Computed values

With r2SCAN+rVV10 with HSE06 band edges, we obtain for Mo0.25W0.75S2 on MoTeS a conduction band lineup (top layer measured from the bottom layer) of 0.794 eV. Calculations on monolayer GeS stacked on monolayer InSe with r2SCAN+rVV10 with HSE06 band edges yield a conduction band lineup (top layer measured from the bottom layer) of 0.959 eV. With r2SCAN+rVV10 with HSE06 band edges, we obtain for Sb2Te3 on MoSi2N4 a conduction band lineup (top layer measured from the bottom layer) of -0.801 eV. Calculations on monolayer WSeTe stacked on monolayer WSi2N4 with r2SCAN+rVV10 with HSE06 band edges yield a conduction band lineup (top layer measured from the bottom layer) of -0.142 eV.